## monoclinic Ba5Bi2O2 (010) surface (space group C2/m, no. 12), 8.3 Å thick layer
HISS results
electron affinity: 2.21 eV

## AgIn2Te3I (space group Cm), (010) surface, 4.4 Å film
HSE06 results
electron affinity: 3.44 eV

## orthorhombic BaBF5 (100) surface (space group Pmn21, no. 31), 12.4 Å thick layer
PBEsol results
electron affinity: 1.48 eV

## VPtSe4, sheet
LDA+U results
remark: doubtful
electron affinity: 4.98 eV

## trigonal ZnRe2O8 (zinc perrhenate) (space group P-3m1, no. 164), two-dimensional (2D) nanosheet, 1-layer
HSE03 results
electron affinity: 4.53 eV

## monoclinic Sb6SeTe8 (space group C2/m, no. 12), two-dimensional (2D) nanosheet, 2-layer slab
rVV10 results
electron affinity: 4.68 eV

## TiSiO4 (space group P21/c), (001) surface, 9.5 Å film
optPBE-vdW results
electron affinity: 4.53 eV

## rhombohedral MgS2 (11-20) surface (space group R-3m, no. 166), 7.9 Å thick layer
PBEsol results
electron affinity: 4.04 eV

## Ag2PdF4, (010)-oriented slab, about 9 Å thick, orientation given in the ordered crystal's axes, with hydrogen in place of the outermost fluorine
BLYP results
electron affinity: 4.75 eV

## orthorhombic InSbSe3 (100) surface (space group Pnma, no. 62), 10.1 Å thick layer
HLE17 results
electron affinity: 6.10 eV

## Al2O3 (space group C2/c), (010) surface, 11.5 Å film
PBEsol results
electron affinity: 3.58 eV
measured: Al2O3 (phase not stated): electron affinity 1.92 eV

## rhombohedral PbZnTe2 (space group R3m, no. 160), two-dimensional (2D) nanosheet, 1-layer
sX-LDA results
remark: doubtful
electron affinity: 4.39 eV